First-principles data

| Compound | Symmetry | Method | Mixing energy relative to Ag2NiAu and Ag2RhAu in the P4/mmm structure [meV per atom] | Poisson's ratio (Voigt–Reuss–Hill average) | Speed of sound (longitudinal, polycrystalline) [km s⁻¹] | Transverse elastic wave velocity in the polycrystal [km s⁻¹] | Debye temperature ΘD from the average sound velocity [K] |
|---|---|---|---|---|---|---|---|
| Ag6NiRh2Au3 | Cmmm | DFT (PBEsol) | 5.288 | 0.378 | 4.024 | 1.782 | 239.3 |